compound	space group	system	theory	result
Rh3NiGa2	P4/mmm	(110) surface, 6.3 Å film	PBEsol+DMFT	largest lasting moment of a d shell in the paramagnet 0.605 μB; largest instantaneous moment of a d shell 1.208 μB; mass enhancement of the quasiparticles 1.743
MnAsS4	-	neutral Mn monovacancy in a sheet, supercell size: 36 atoms	PBEsol+DMFT	largest lasting moment of a d shell in the paramagnet 2.675 μB; largest instantaneous moment of a d shell 3.008 μB
FePd6Al	P4/mmm	neutral Fe monovacancy, supercell size: 32 atoms	PBEsol+DMFT	largest lasting moment of a d shell in the paramagnet 2.964 μB; largest instantaneous moment of a d shell 3.075 μB
ZrMnFeP2	I-4m2	neutral Mn monovacancy, supercell size: 25 atoms	PBEsol+DMFT	largest lasting moment of a d shell in the paramagnet 0.292 μB; largest instantaneous moment of a d shell 1.839 μB
ZrTi2VS8	P-1	-	PBEsol+DMFT	largest lasting moment of a d shell in the paramagnet 1.038 μB; largest instantaneous moment of a d shell 1.957 μB
TiCo3Al2	Cmmm	-	PBEsol+DMFT	largest lasting moment of a d shell in the paramagnet 0.242 μB; largest instantaneous moment of a d shell 1.586 μB
B2 RhAl	Pm-3m	Rh-site Sc, 1 out of 16	PBEsol+DMFT	largest lasting moment of a d shell in the paramagnet 0.083 μB; largest instantaneous moment of a d shell 1.135 μB
(100) Ni5In surface	Cmmm	3.6 Å thick film	PBEsol+DMFT	largest lasting moment of a d shell in the paramagnet 0.475 μB; largest instantaneous moment of a d shell 1.025 μB; mass enhancement of the quasiparticles 3.098
VCrFeGa	F-43m	-	PBEsol+DMFT	largest lasting moment of a d shell in the paramagnet 1.534 μB; largest instantaneous moment of a d shell 2.443 μB
(100) PrRuGe surface	P4/nmm	4.2 Å thick film	PBEsol+DMFT	largest lasting moment of a d shell in the paramagnet 0.164 μB; largest instantaneous moment of a d shell 1.482 μB; mass enhancement of the quasiparticles 1.102
TaIrCo4	F-43m	neutral Co monovacancy, supercell size: 24 atoms	PBEsol+DMFT	largest lasting moment of a d shell in the paramagnet 0.722 μB; largest instantaneous moment of a d shell 1.590 μB
(100) MnZrS3 surface	P21/m	13.9 Å thick film	PBEsol+DMFT	largest lasting moment of a d shell in the paramagnet 4.456 μB; largest instantaneous moment of a d shell 4.506 μB
Ti4CoAg	P4/mmm	neutral Ag monovacancy, supercell size: 24 atoms	PBEsol+DMFT	largest lasting moment of a d shell in the paramagnet 0.372 μB; largest instantaneous moment of a d shell 1.694 μB
(111) Ni6In2C surface	Fm-3m	4.3 Å thick film	PBEsol+DMFT	largest lasting moment of a d shell in the paramagnet 0.094 μB; largest instantaneous moment of a d shell 1.031 μB; mass enhancement of the quasiparticles 1.417
PdAuO2	P63/mmc	Au-site Ga, 1 out of 8	PBEsol+DMFT	largest lasting moment of a d shell in the paramagnet 1.091 μB; largest instantaneous moment of a d shell 1.450 μB
CrPt5P	P4/mmm	neutral Pt monovacancy (11-fold site), supercell size: 28 atoms	PBEsol+DMFT	largest lasting moment of a d shell in the paramagnet 3.724 μB; largest instantaneous moment of a d shell 3.921 μB